DFT (r2SCAN) gives HfCo3Al2 in P-3m1 a net moment of 0.0 μB per atom.
DFT (r2SCAN) gives AlTb2Ge3 in Pnma, orthorhombic (remark: 4f moments left out) a net moment of 0.0 μB per atom.
optB86b-vdW predicts that tin sesquioxide in R-3, rhombohedral has a net moment of 0.0 μB per atom.
DFT (r2SCAN) gives Cu5FeSc6 in Immm, orthorhombic a net moment of 0.0 μB per atom.
DFT (r2SCAN) predicts that alpha-MoSi2 in I4/mmm has a net moment of 0.0 μB per atom.
DFT (r2SCAN) predicts that Dy2O2(CO3) in Cmcm (remark: 4f moments left out) has a net moment of 0.0 μB per atom.
r2SCAN+rVV10 gives PbLa2Ge2 in Cmmm, orthorhombic a net moment of 0.0 μB per atom.
DFT (r2SCAN) predicts that Ca3Bi2O7 in Cmc21 has a net moment of 0.0 μB per atom.